Computed values

With r2SCAN+rVV10, we obtain for the reaction SiH2* → SiH* + H* (decomposition of an adsorbed fragment; the group's H moves to a surface Si atom that is two bonds from its site) bridging the two atoms of one dimer (Si and Si) on (001)-(2×1) surface of Si, clean away from the reaction site (2.36 nm² cell) (remark: the path was followed in a higher electronic state) a length of the new H-Si bond in the product of 1.49 Å.
Calculations on the reaction SiH2CH3* → SiH(CH3)* + H* (decomposition of an adsorbed fragment; the group's H moves to a surface Si atom that is three or more bonds from its site, and its Si atom bonds to a surface Ge atom that is two bonds from its site) at the two atoms of one dimer (Si-SiH2CH3 and Si-H) on otherwise clean Si₀.₅Ge₀.₅(001)-(2×1) coherently strained to Si (−2.0% strain) (2.36 nm² cell) with r2SCAN+rVV10 (remark: a state with two lone dangling bonds may have a lower, spin-polarized form; one random arrangement of the alloy) yield a length of the new H-Si bond in the product of 1.49 Å and a length of the new Si-Ge bond in the product of 2.48 Å.
With r2SCAN+rVV10, we obtain for the reaction CHO2* + H2 → HCOOH + H* at a full inhibitor layer of HCOOH (bound by HCOOH + OH* → CHO2* + H2O; 4.1 per nm²) on amorphous SiO2 with 4.1 OH per nm² (1.45 nm² cell) (remark: one patch of a glass that a learned potential made; the slab has a lower form) a length of the new H-Si bond in the product of 1.46 Å.
With r2SCAN+rVV10, we obtain for the reaction SiH2Cl* → SiHCl* + H* (decomposition of an adsorbed fragment; the group's H moves to a surface Si atom that is three or more bonds from its site, and its Si atom bonds to a surface Si atom that is two bonds from its site) at the two atoms of one dimer (Si-SiH2Cl and Si-Cl) on otherwise clean Si(001)-(2×1) with one subsurface P atom directly below the reaction site (2.36 nm² cell) (remark: a bare dimer is flat rather than buckled in some state; its electronic state is in doubt) a length of the new H-Si bond in the product of 1.49 Å and a length of the new Si-Si bond in the product of 2.42 Å.
Calculations on the reaction C2H5* → H* + C2H4(g) (β-hydride elimination; the group's β H atom goes to the Si atom that bore the alkyl) at two neighbouring atoms of a step's edge (Si-C2H5 and Si-H) on otherwise H-covered 4H-SiC(000-1) with bilayer steps (2.62 nm² cell) with r2SCAN+rVV10 yield a length of the new H-Si bond in the product of 1.50 Å.